GaN [P63mc, #186], ordered alloy with Sc substituting for 1 of 2 Ga atoms, wurtzite structure, neutral GaScN2 cell of symmetry P3m1, Sc fills whole (0001) planes, in tension along [0001], other stresses relaxed by DFT-PBEsol (remark: not checked against measurements; earlier instabilities weren't tested) => ideal tensile strength (first peak of the true stress) 27.0 GPa, engineering tensile strain at the peak stress 20 %, change in the ideal tensile strength from the pure host's -19.6 %
Se substituting for Cu at the Σ5 (310)[001] symmetric tilt grain boundary in fcc Cu, one Se atom per 0.20 nm² of boundary, pulled along its normal at 0 K with the lateral lattice held, 40-site bicrystal 3.6 Å across at its narrowest with boundaries 12 Å apart by RPBE (remark: not checked against measurements; usually a few % past an instability) => ideal tensile strength (the highest normal stress) 8.2 GPa
hexagonal Ru [P63/mmc, #194], in tension along [2-1-10], other stresses relaxed by DFT (r2SCAN) (remark: this method missed its lab check) => ideal tensile strength (first peak of the true stress) 30.9 GPa, ratio of the ideal strength to the Young's modulus 0.060
O segregated interstitially to the Σ9 (114)[1-10] STGB in bcc Mo, one O atom per 0.21 nm² of boundary, pulled along its normal at 0 K with the lateral lattice held, 36-site bicrystal 4.5 Å across at its narrowest with boundaries 14 Å apart by DFT (r2SCAN) (remark: not checked against measurements; usually a few % past an instability) => ideal tensile strength (the highest normal stress) 21.8 GPa
Ge [Fd-3m, #227], ordered alloy with Pb substituting for 1 of 16 Ge atoms, neutral Ge15Pb cell of symmetry F-43m, in tension along [111], other stresses relaxed by DFT-PBEsol (remark: not checked against measurements; earlier instabilities weren't tested) => ideal tensile strength (first peak of the true stress) 11.2 GPa, engineering tensile strain at the peak stress 16.2 %, change in the ideal tensile strength from the pure host's -17.6 %
cubic MgO [Fm-3m, #225], in tension along [111], other stresses relaxed by HSE06 on r2SCAN geometries (remark: the same calculation in r2SCAN missed its lab check; in r2SCAN an instability sets in before the peak) => ideal tensile strength (estimated at r2SCAN's peak strain) 80.3 GPa
the Σ5 (210)[001] symmetric tilt grain boundary in fcc Al, pulled along its normal at 0 K with the lateral lattice held, 32-site bicrystal 4.0 Å across at its narrowest with boundaries 15 Å apart, 450 eV cutoff by RPBE (remark: not checked against measurements; usually a few % past an instability) => ideal tensile strength (the highest normal stress) 9.5 GPa
Pt2Si [I4/mmm], in tension along [110], other stresses relaxed by DFT-PBEsol (remark: the same calculation in r2SCAN missed its lab check) => ideal tensile strength (first peak of the true stress) 5.88 GPa
rhombohedral Al2O3 [R-3c, #167], corundum-type structure, in tension along [2-1-13], other stresses relaxed by RPBE (remark: the same calculation in r2SCAN missed its lab check) => ideal tensile strength (first peak of the true stress) 20.3 GPa
hexagonal MoP [P-6m2, #187], WC-type structure, in tension along [10-10], other stresses relaxed by RPBE (remark: the same calculation in r2SCAN missed its lab check) => ideal tensile strength (first peak of the true stress) 28.5 GPa
AlN [P63mc, #186], ordered alloy with Sn substituting for 1 of 8 Al atoms, wurtzite structure, neutral Al7SnN8 cell of symmetry P3m1, in tension along [0001], other stresses relaxed by DFT-PBEsol (remark: not checked against measurements; earlier instabilities weren't tested) => ideal tensile strength (first peak of the true stress) 29.7 GPa, engineering tensile strain at the peak stress 12.5 %, change in the ideal tensile strength from the pure host's -27.6 %
hexagonal MoS2 [P63/mmc, #194], 2H polytype, in tension along [2-1-10], other stresses relaxed by optB88-vdW (remark: the same calculation in r2SCAN+rVV10 missed its lab check; the structure may change to another form before the highest stress) => ideal tensile strength (first peak of the true stress) 16.6 GPa
cubic Si [Fd-3m, #227], in tension along [110], other stresses relaxed by HSE06 on r2SCAN geometries (remark: the same calculation in r2SCAN missed its lab check; a rough estimate, from a coarse k-mesh) => ideal tensile strength (estimated at r2SCAN's peak strain) 21.5 GPa
GaAs [F-43m, #216], ordered alloy with Si substituting for 1 of 8 Ga atoms, neutral Ga7SiAs8 cell of symmetry F-43m, in tension along [111], other stresses relaxed by DFT (r2SCAN) (remark: not checked against measurements; earlier instabilities weren't tested) => ideal tensile strength (first peak of the true stress) 11.8 GPa, engineering tensile strain at the peak stress 17.5 %, change in the ideal tensile strength from the pure host's -10.1 %
monoclinic Ga2O3 [C2/m, #12], β-gallia-type structure, axes b < c < a, β = 104°, in tension along [101], other stresses relaxed by DFT-PBEsol (remark: the same calculation in r2SCAN missed its lab check) => ideal tensile strength (first peak of the true stress) 11.8 GPa
CoSi2 [Fm-3m], fluorite-type structure, in tension along [111], other stresses relaxed by DFT (r2SCAN) (remark: this method missed its lab check; the structure may change to another form before the highest stress; a finer k-mesh gives an earlier, lower first peak; in r2SCAN an instability sets in before the peak) => ideal tensile strength (first peak of the true stress) 38.6 GPa, ratio of the ideal strength to the Young's modulus 0.145
cubic RuAl [Pm-3m, #221], under a constant hydrostatic tension of 2 GPa, in tension along [111], other stresses relaxed, stress and strain counted from the hydrostatic state by DFT-PBEsol (remark: not checked against measurements; in r2SCAN an instability sets in before the peak) => ideal tensile strength (first peak of the true stress) 23.3 GPa, engineering tensile strain at the peak stress 17.5 %
Ta [Im-3m], in tension along [111], other stresses relaxed by RPBE (remark: the same calculation in r2SCAN missed its lab check; in r2SCAN an instability sets in before the peak) => ideal tensile strength (first peak of the true stress) 26.9 GPa
hexagonal TaN [P-6m2, #187], WC-type structure, under a constant hydrostatic pressure of 8 GPa, in tension along [0001], other stresses relaxed, stress and strain counted from the hydrostatic state by DFT-PBEsol (remark: not checked against measurements; in r2SCAN an instability sets in before the peak) => ideal tensile strength (first peak of the true stress) 128.4 GPa, engineering tensile strain at the peak stress 32.5 %
cubic NiAl [Pm-3m, #221], in tension along [100], other stresses relaxed by DFT (r2SCAN) (remark: this method missed its lab check; in r2SCAN an instability sets in before the peak) => ideal tensile strength (first peak of the true stress) 44.6 GPa, ratio of the ideal strength to the Young's modulus 0.380
rhombohedral LiNbO3 [R3c, #161], LiNbO3-type structure, in tension along [2-1-10], other stresses relaxed by RPBE (remark: the same calculation in r2SCAN missed its lab check) => ideal tensile strength (first peak of the true stress) 4.96 GPa
tetragonal WSi2 [I4/mmm, #139], C11b structure, in tension along [100], other stresses relaxed by DFT (r2SCAN) (remark: this method missed its lab check; in r2SCAN an instability sets in before the peak) => ideal tensile strength (first peak of the true stress) 40.4 GPa, ratio of the ideal strength to the Young's modulus 0.097
cubic TiN [Fm-3m, #225], in tension along [210], other stresses relaxed by RPBE (remark: the same calculation in r2SCAN missed its lab check; in r2SCAN an instability sets in before the peak) => ideal tensile strength (first peak of the true stress) 31.7 GPa
rhombohedral GeTe [R3m, #160], polar rhombohedral structure, in tension along [0001], other stresses relaxed by DFT (r2SCAN) (remark: this method missed its lab check; the functionals may not fail in the same way) => ideal tensile strength (first peak of the true stress) 1.23 GPa, ratio of the ideal strength to the Young's modulus 0.049
hexagonal Si3N4 [P63/m, #176], β-Si3N4-type structure, in tension along [0001], other stresses relaxed by DFT-PBEsol (remark: the same calculation in r2SCAN missed its lab check) => ideal tensile strength (first peak of the true stress) 52.2 GPa